Calculated properties

Ga2AgLi2 (R-3m), (01-15) surface / DFT (r2SCAN) / work function: 3.49 eV
Zn2IrSc3 (Cmmm), (041) surface / DFT (r2SCAN) / work function: 3.33 eV
ZnHf2N (P63/mmc), (10-10) surface / r2SCAN+rVV10 / work function: 3.61 eV
A15 PtV3 (Pm-3n), (211) surface / DFT (r2SCAN) / work function: 4.11 eV
Re2C (P63/mmc), (10-11) surface / DFT (r2SCAN) / work function: 5.07 eV
Sn2InPd (Cmce), (201) surface / r2SCAN+rVV10 / work function: 4.36 eV
AlCr3B4 (Pmmm), (103) surface / DFT (r2SCAN) / work function: 4.87 eV
A15 AuZr3, (210) surface / DFT (r2SCAN) / work function: 3.70 eV
DyAl2Ge2 (P-3m1), (10-13) surface / DFT (r2SCAN) / work function: 4.13 eV
OsW2B2 (Pnnm), (010) surface / DFT (r2SCAN) / work function: 5.13 eV
ZrHfO (P21/c), (10-2) surface / DFT (r2SCAN) / work function: 3.61 eV
ordered Hf0.75Zr0.25 (P63/mmc), (11-21) surface / DFT (r2SCAN) / work function: 3.62 eV
PbNi6La12 (Im-3), (321) surface, spin-restricted / DFT (r2SCAN) / work function: 2.83 eV
AlPd6Y12 (Im-3), (110) surface / DFT (r2SCAN) / work function: 3.43 eV
Ta6Ni7 (R-3m), (10-14) surface / r2SCAN+rVV10 / work function: 4.21 eV
Ag3Zr2 (P4/nmm), (105) surface / DFT (r2SCAN) / work function: 3.99 eV
Er5Ge3C (P63/mcm), (0001) surface / DFT (r2SCAN) / work function: 2.66 eV
Ga8CoSc2 (P4/mmm), (113) surface, spin-restricted / DFT (r2SCAN) / work function: 4.42 eV
Ir5Co4 (Immm), (011) surface / DFT (r2SCAN) / work function: 5.21 eV
U2RuC2 (I4/mmm), (211) surface / DFT (r2SCAN) / work function: 2.62 eV
CoMn8 (I4/mmm), (301) surface / DFT (r2SCAN) / work function: 4.44 eV
CaCu5-type LaCu5 (P6/mmm), (20-21) surface / DFT (r2SCAN) / work function: 3.41 eV
beta-Ta2H (C222), (110) surface / DFT (r2SCAN) / work function: 4.19 eV
B2 cobalt monoaluminide (Pm-3m), (111) surface / DFT (r2SCAN) / work function: 4.43 eV
cubic Laves phase Ni2Sc, (311) surface, spin-restricted / DFT (r2SCAN) / work function: 3.91 eV
Rh2BaSi9 (C2/c), (010) surface / DFT (r2SCAN) / work function: 4.42 eV
BiGd3O3 (C2/m), (100) surface / DFT (r2SCAN) / work function: 2.26 eV
Nb2WSi2 (P4/mbm), (211) surface / DFT (r2SCAN) / work function: 4.37 eV
IrHoSi2 (Cmcm), (131) surface / DFT (r2SCAN) / work function: 4.20 eV
Cu2La3 (R-3), (11-20) surface / DFT (r2SCAN) / work function: 2.71 eV
L21 AlFeCo2, (110) surface / DFT (r2SCAN) / work function: 4.77 eV
Pd5Se4 (P21/c), (10-1) surface / DFT (r2SCAN) / work function: 5.26 eV